Simulation summary

ZrTiNbN3 (I4mm, #107) was studied in DFT (PBEsol), where its computed bandgap energy equals 0.0 eV.
Within DFT (PBEsol), BaCaTi2O6 (P4/mmm, #123) (+1.5% biaxial strain in the (001) plane) is found to have a volume of 12 Å³ per atom.